{"compound": "C-type Dy2O3", "system": "phosphorus-on-oxygen substitution", "method": "DFT-r2SCAN", "Bader charge on P for defect charge state q = +7 [e]": 3.86}
{"compound": "Ga7AlAs8", "space_group": "F-43m", "system": "interstitial P, an ordered alloy", "method": "DFT-r2SCAN", "Bader charge on P for defect charge state q = +1 [e]": -0.43, "Bader charge on P for defect charge state q = 0 [e]": -0.89, "Bader charge on P for defect charge state q = -1 [e]": -1.02}